monoclinic zirconium dioxide (P21/c), Nb-C pair (NbZr–CO), charge -1, on the O site with 4 Zr at 2.15 to 2.27 Å, atom: Nb with 1 C at 1.93 Å and 6 O at 2.03 to 2.28 Å, part of the defect by PBEsol ΔSCF on r2SCAN geometries (remark: such values missed their lab check, which had only other elements) => Nb 3d core-level binding energy shift relative to substitutional Nb on the Zr site in charge state +1 -2.02 eV
monoclinic hafnia, Nb-Lu pair (NbHf–LuHf), charge 0, atom: Nb with 7 O at 1.89 to 2.25 Å, part of the defect by PBEsol ΔSCF on r2SCAN geometries (remark: such values missed their lab check, which had only other elements) => Nb 3d core-level binding energy shift relative to substitutional Nb on the Hf site in charge state +1 -0.29 eV